Calculated properties

r2SCAN molecular dynamics predicts that the recoil ejection of Cl from the surface of aminated monoclinic HfO2(001), with 3.8 bridging NH2 and 3.8 bridging OH per nm², then modified (added HCl: 5.7 per nm²) (kick along the outward normal to the Cl atom, which has no covalent bonds to the surface and lies 0.08 Å below the highest atom, 1.06 nm² cell at 0 K, one trajectory after a recoil of 1.248 eV, the departing fragment being the kicked atoms with any ligands that hung on them, less any that have broken away) (remark: may be off, as the trajectory didn't conserve energy well) has a peak binding force on the escaping fragment of 0.87 eV/Å and a fragment rise at F_max of 3.53 Å.

harmonic transition-state theory on rev-vdW-DF2 predicts that the dissociation of adsorbed Co(CO)₃(NO) into adsorbed Co(CO)₃ and NO on mixed Co/Si-terminated CoSi(100) precovered with 20.5 cobalt atoms per nm² (1.17 nm² surface supercell) (remark: this method missed its lab check on clean surfaces' barriers; an adsorbed state may be short-lived; it may split as it lands; may be too fast, as any rise to the separated fragments isn't counted) has a log10(k1/s⁻¹), forward step, T = 200 °C of 11.5, a log10(k1/s⁻¹), forward step, T = 300 °C of 11.9 and a log10(k1/s⁻¹), forward step, T = 400 °C of 12.2.

DFT-HSE06 predicts that interstitial O near the interface of nitrided SiO2 on Si(110) (0.4 Å into the amorphous SiO2 from interface 2, bonded to 2 Si at charge 0, Fermi level at the VBM of Si, against O2 molecules) (remark: one site in one model; the defect moves or rebonds away from this site; not checked against measurements) has an E^f (q = 0) of -3.83 eV.

HSE06 on r2SCAN geometries gives crystalline Si₃Ge (P-4m2) with 7.5×10²⁰ cm⁻³ of Zn impurities at 6.25% Ge-site occupancy (neutral dopants arranged periodically in an ordered alloy, fixed undoped r2SCAN cell, without spin-orbit interaction) (remark: not checked against measurements) a penetration of the Fermi level into the valence band of the impurity-free host with as many holes in a uniform negative background of 0.446 eV.

DFT-HSE06 predicts that a N-on-O substitution adjacent to a Ta-on-Hf substitution in hafnium zirconate (Pc, #7) (ordered phase of the alloy, minimum-energy defect configuration at each q) (remark: the supercell may bias an open shell's anisotropy; not checked against measurements) has a ΔE_form at ε_vol = -1.5% (hydrostatic), q = -1, EF at VBM of 24 meV, a ΔE_form at ε_vol = +1.5% (hydrostatic), q = -1, EF at VBM of -21 meV, a change in defect formation energy at -2% biaxial strain in the (001) plane for charge state -1, with the Fermi level at the VBM of -18 meV, a change in defect formation energy at +2% biaxial strain in the (001) plane for charge state -1, with the Fermi level at the VBM of -33 meV, a change in defect formation energy at -1% strain under uniaxial stress along [100], charge state -1, Fermi level at the VBM of -36 meV and a change in defect formation energy at +1% strain under uniaxial stress along [100], charge state -1, Fermi level at the VBM of 31 meV.

r2SCAN-D4//rev-vdW-DF2 predicts that Be₄(NO₃)₆O(s) (molecular lattice, space group P3, primitive-cell Z = 3) (remark: the same calculation in rev-vdW-DF2 missed its lab check on differences between like compounds; melting and decomposition are ignored) has a base-10 logarithm of the vapor pressure in Pa at 25 °C of -2.5, a base-10 logarithm of the vapor pressure in Pa at 75 °C of 0.4, a base-10 logarithm of the vapor pressure in Pa at 125 °C of 2.5, a base-10 logarithm of the vapor pressure in Pa at 175 °C of 4.2 and a subl. temp. (VP = 1 mmHg) of 387 K.

LAK on r2SCAN geometries predicts that an O atom (bonded to 2 Ga and 1 Zn; 3.37 Å from the defect) at interstitial H (charge -1; as a hydroxyl; nearest metals Ga at 2.4 Å, Ga at 2.5 Å, Zn at 2.8 Å, Ga at 2.9 Å and Ga at 3.0 Å) in amorphous Ga-Zn oxide (Ga:Zn = 5:1) (remark: such values missed their lab check; a learned potential made the glass; metals trap two of the electrons; includes a lasting rearrangement of the glass) has a ¹⁷O quadrupole coupling C_Q (eQV_zz/h) of 5.53 MHz.

LAK on r2SCAN geometries gives an In atom (bonded to 4 O at 2.03 to 2.14 Å) in indium zinc oxide (amorphous, 2 In per 1 Zn) (defect-free, melt-quenched sample 5) (remark: such values missed their lab check, which had only other elements; a learned potential made the glass; the sign means little, as η is near 1) a ¹¹⁵In NMR quadrupolar coupling parameter C_Q of -377 MHz.